Simulation summary

bare GeO$_{2}$(110) in the rutile structure, ordered monolayer of the amine C10H6F17N (R-NH2 → RNH2*, R = 1H,1H,2H,2H-perfluorodecyl), 3.74 molecules per nm², 2 per cell by rev-vdW-DF2 (remark: this kind of calculation missed its lab check; sensitive to the slab's thickness) → monolayer thickness (from the uncoated surface's top atom to the molecules', not counting H) 13.1 Å
Pca2₁ HfO$_{2}$ with 6.25% Sc on cation sites, compensated by vacancies on 1.56% of O sites, clamped to the polar phase's (111) plane at +3% biaxial strain, in its own lowest orientation, one quasi-random Hf30Sc2O63 cell by r²SCAN+rVV10 (remark: not checked against measurements) → shortest edge of the pseudocubic cell 5.080 Å, middle edge of the pseudocubic cell 5.105 Å, longest edge of the pseudocubic cell 5.293 Å
clean MgO(100) slab, F atom (bonded to 3 Mg of the surface) of reacted XeF2 (split into Xe (with no bond to the surface) and 2 × F (on Mg)), coverage 0.71 per nm² by PBEsol ΔSCF on r²SCAN+rVV10 geometries (remark: its lab check passed, but had no case like this; other products may be lower) → core-level F 1s binding energy (from the vacuum level of the adsorbate-free surface, calibrated to one measured line) 689.41 eV
diamond-cubic Ge in Fd-3m, Ir on Ge's site, neutral, 1 unpaired electron, 1e20 defects/cm³ by r²SCAN + T-matrix and Boltzmann transport (remark: this method missed its lab check; leaves out scattering by the defect's spin or reorientation) → reduction of the lattice thermal conductivity at 300 K 51 %, added thermal resistivity at 300 K 17 m K/kW
one Ga atom filling a single Si vacancy 1.6 Å beneath the Ni/Si-terminated (010) facet of NiSi, axes b < a < c by RPBE on rescaled rev-vdW-DF2 geometries (remark: the same calculation in rev-vdW-DF2 missed its lab check on pure metals) → substitution energy (Ga taken from gaseous GaH3 minus 3/2 H2, Si returned to solid Si) -0.71 eV, segregation energy (from the like site 5.0 Å deep, negative if this site is favored) 0.13 eV
zero-bias junction of w-Al$_{0.67}$Sc$_{0.33}$N(0001) with Ti-terminated TiN(111) on both sides, 8 cation planes thick, ordered alloy with zigzag chains of the rarer cation, rock-salt TiN strained to fit the film, single domain, with Si in place of all the outermost cations at its top interface, polarized away from the top interface, at the interface that the polarization points toward by r²SCAN+rVV10 (remark: not checked against measurements; the electrode is strained by up to 5.6%; an interface reacted) → areal density of contacts from the film's Sc to the electrode's Ti 25.3 per nm², shortest length of contacts from the film's Sc to the electrode's Ti 2.77 Å, mean length of contacts from the film's Sc to the electrode's Ti 3.68 Å, areal density of contacts from the film's Al to the electrode's Ti 21.7 per nm², shortest length of contacts from the film's Al to the electrode's Ti 3.00 Å, mean length of contacts from the film's Al to the electrode's Ti 3.02 Å
monoclinic ZrO2 in P21/c, La on Zr's site next to Nb on Zr's site, charge -1, spin 1/2, about C1 symmetry, nucleus: Nb with 7 O at 1.98 to 2.29 Å, part of the defect and with the most spin by r²SCAN on HSE06 geometries (remark: transition-metal guests' couplings missed their lab check; the orbital term is left out, and may be large; in a test radical the isotropic part was over 25% off the all-electron value) → axial ⁹³Nb hyperfine coupling b (A∥ = a + 2b) -85.3 MHz
interstitial Ge near the interface of HfO2/SiO2 on Si0.75Ge0.25(001) strained to Si, 7.0 Å into the Si0.75Ge0.25 from interface 4, the lower (001) face of Si0.75Ge0.25 against SiO2, bonded to 2 Ge + 4 Si at charge +2, bonded to 3 Si at charge -2 by r²SCAN (remark: one site in one model; the same calculation in HSE06 missed its lab check) → effective correlation energy U (charge +1) -0.35 eV, effective correlation energy U (charge 0) 0.65 eV
amorphous Ga-Zn oxide (Ga:Zn = 1:1), O atom (bonded to 2 Ga and 1 Zn; 3.24 Å from the defect) at interstitial H (charge -1; as H on metal; nearest metals Zn at 1.6 Å, Zn at 1.7 Å, Ga at 2.8 Å, Ga at 3.3 Å and Zn at 3.4 Å) by r²SCAN (remark: such values missed their lab check; a learned potential made the glass; usually not the lowest form at this charge; includes a lasting rearrangement of the glass) → quadrupole coupling C_Q of ¹⁷O 4.89 MHz, field-gradient asymmetry η 0.60
SiO$_{2}$(101) (α-cristobalite, 4.9 single silanols/nm²), band of the O-H stretch of weakly hydrogen-bonded OH bonded to Hf and Si (one mode per cell) at the reacting site after the step Al-O-H* + HfCl4 → Al-O-HfCl3* + HCl (earlier: AlMe3 monomer binds at O-H and loses Me as CH4, then H2O replaces the grafted group's Me with OH, releasing CH4 (twice)), 1.6 nm² cell by GGA-PBEsol (remark: the product may have lower forms) → mean length of the stretching bonds 1.002 Å
clean TiO$_{2}$-terminated tetragonal SrTiO$_{3}$(001) surface after substitution of 0.8 O nm⁻² by 2 F each, 1.21 nm² cell by r²SCAN+rVV10 → mean Bader charge (added F bonded to 2 Sr and 2 Ti) -0.82 e, mean F-Sr bond length (added F bonded to 2 Sr and 2 Ti) 2.589 Å, mean F-Ti bond length (added F bonded to 2 Sr and 2 Ti) 2.140 Å
hydroxylated alpha-Al$_{2}$O$_{3}$ (0001) surface with 15.3 bridging OH groups per square nanometre, reaction O-H* + O-Zr(NMe2)3* → (O)2Zr(NMe2)2* + HNMe2 (later ligand exchange; following O-H* + Zr(NMe2)4 → O-Zr(NMe2)3* + HNMe2; the grafted Zr is bonded to one O and two OH of the surface), 1.37 nm² cell by rev-vdW-DF2//r²SCAN+rVV10 (remark: r2SCAN+rVV10 missed its lab check on barriers; the path ends above the lowest product, and the step's own rise may be far lower) → overall barrier (largest rise from any state to a later one, desorption included) 0.80 eV
the reactant complex of the gas-phase ligand exchange Nb((CH3)3CN)(N(CH3)2)3 + AlH(CH3)2 → NbH((CH3)3CN)(N(CH3)2)2 + Al(N(CH3)2)(CH3)2, singlet by r²SCAN-D4//ωB97X-D3(BJ) (remark: not checked against measurements) → enthalpy at 298 K relative to the separated reactants -151.5 kJ/mol
beta-gallium sesquioxide in C2/m, O-site vacancy complexed with substitutional Sn on the Ga site (V$_\text{O}$–Sn$_\text{Ga}$), on the Ga site with 4 O neighbours at a mean 1.84 Å and the O site with 3 Ga neighbours at a mean 1.91 Å, net spin 1 μB at charge +2 and 0 μB at charge +1, in a metastable form at charge +2 by HSE (remark: one charge is never the lowest (negative U); the pair isn't bound at some charges) → transition level above valence band (+2/+1) 1.13 eV, transition level below conduction band (+2/+1) 3.08 eV
(111) surface of iridium with 25% of its fcc hollows occupied by oxygen in a 2×2 superstructure, surface O atom (bonded to 2 Ir, and to Ru of the adsorbate; 0.4 Å above the adsorbate-free surface's top heavy atom) beside the adsorbed product of the step Ru(EtCp)2 → Ru(EtCp)* + EtCp*, coverage 0.98 per nm² by r²SCAN ΔSCF on r²SCAN+rVV10 geometries (remark: its lab check passed, but had no case like this; the product may have lower forms) → core-level O 1s binding energy (from the Fermi level, calibrated to one measured line) 529.86 eV
Ge–O bond cleavage in Ge(OH)$_{3}$-OSiH$_{3}$ (a cluster model of SiGe oxide) by aqueous OH⁻, 6 further explicit waters, etchant at 1 mol/L, an alternative to the lowest path found, associative path by ωB97M-V/SMD//B3LYP-D4 (remark: this method missed its lab check) → Gibbs energy barrier at 25 °C (largest rise from the reactants or any minimum reached first) 32.8 kJ/mol
aminated (001) surface of monoclinic HfO$_{2}$ with 3.8 bridging NH$_{2}$ and 3.8 bridging OH groups per nm², O atom (in CHO2; bonded to C, and to 2 Hf of the surface) of reacted HCOOH (split into CHO2 (on Hf) and H (on N)), coverage 0.95 per nm² by PBEsol ΔSCF on r²SCAN+rVV10 geometries (remark: its lab check passed, but had no case like this; the surface is metastable, as it has a lower form; other products may be lower) → core-level O 1s binding energy (from the vacuum level of the adsorbate-free surface, calibrated to one measured line) 537.13 eV, core-level O 1s binding-energy shift (relative to the substrate's own line) 2.32 eV
amorphous In-Zn oxide (In:Zn = 5:1), In atom (bonded to 5 O at 2.08 to 2.16 Å), defect-free, quenched sample 3 by LAK on r²SCAN geometries (remark: such values missed their lab check, which had only other elements; a learned potential made the glass) → quadrupole coupling C_Q of ¹¹⁵In -238 MHz
CuAu-I ordered InGaAs$_{2}$ in P$\bar{4}$m2, substitutional Si on the In site complexed with substitutional Be on the Ga site (Si$_\text{In}$–Be$_\text{Ga}$), In and Ga in alternate (001) planes (the real alloy is mostly random), charge 0, C1 symmetry, atom: the defect's Be, with 4 As as neighbours by r²SCAN → single-atom (Einstein) wavenumber (stiffest axis, with all other atoms held) 438 cm-1, single-atom (Einstein) wavenumber (middle axis, with all other atoms held) 411 cm-1, single-atom (Einstein) wavenumber (softest axis, with all other atoms held) 354 cm-1
H-terminated Si$_{0.5}$Ge$_{0.5}$(100)-(2×1) (one H per dimer atom), surface Si atom (bonded to H, Si and Ge, and to Cl of the adsorbate; 0.1 Å below the adsorbate-free surface's top heavy atom) beside reacted InCl3 (inserted into a surface Ge-Si bond), coverage 0.82 per nm² by r²SCAN+rVV10 (remark: one random arrangement of the alloy; other products may be lower) → bond length Si-H 1.49 Å, bond length Si-Si 2.35 Å, bond length Si-Ge 2.39 Å, bond length Si-Cl (to the adsorbate) 2.12 Å
tin silicate model compound SiF$_{3}$-OSn(OH)$_{3}$ undergoing Si–O cleavage by H$_{3}$PO$_{4}$ in aqueous medium, 3 further explicit waters, etchant at 1 mol/L, associative path by B3LYP-D4/C-PCM (remark: this method missed its lab check; the metal has fewer neighbors than in many solids, so may react far more easily than its film; the metal may hold too few waters; forms with a further bridge, which can be much lower, were left out) → Gibbs energy rise at 25 °C (between the two points that set ωB97M-V's barrier) 39.8 kJ/mol
clean Cu(111) + 9.1 O/nm², recoil ejection of CuO from the surface, kick along the outward normal to the group CuO as a whole with ligands that it shared with its neighbours, which has 6 Cu-Cu, 1 Cu-O and 2 O-Cu bonds to the surface and whose Cu lies 0.75 Å below the highest atom, 0.66 nm² cell at 0 K, one trajectory after a recoil of 11.09 eV by r²SCAN molecular dynamics (remark: may be off, as the trajectory didn't conserve energy well) → magnetic moment within the CuO's atomic spheres (at 106.34 fs) 0.83 μB, magnetic moment within the CuO's atomic spheres (at 128.87 fs) 0.85 μB
a-In–Ga–Zn–O with cation ratio In:Ga:Zn = 3:2:1, O atom (bonded to 1 Ga and 2 Zn; 3.31 Å from the defect) at an O vacancy holding one H (charge +1; as H on metal; the missing O was bonded to 2 In, 1 Ga and 1 Zn; nearest metals In at 2.0 Å, In at 2.1 Å, Ga at 2.7 Å, Zn at 2.9 Å and Zn at 3.0 Å) by HSE06 on r²SCAN geometries (remark: such values missed their lab check; a learned potential made the glass) → quadrupole coupling C_Q of ¹⁷O 5.30 MHz
gallium mononitride, substitutional Zn on the Ga site complexed with substitutional Mg on the Ga site (Zn$_\text{Ga}$–Mg$_\text{Ga}$), charge -1, spin 1/2, about C1 symmetry, nucleus: Ga with 4 N at 1.92 to 1.95 Å, 1.92 Å from the atom with the most spin, mean of 2 alike by PBEsol on HSE06 geometries (remark: the sign means little, as η is near 1) → quadrupole coupling eQVzz/h of ⁶⁹Ga 4.72 MHz